Within SevenNet-0 (machine-learned potential), LaYSc2O6 [P4/mmm] is found to have an E_form of -3.24 eV/atom.
Within DFT-PBE, InCuF4 [#65] is found to have an E_form of -2.00 eV/atom.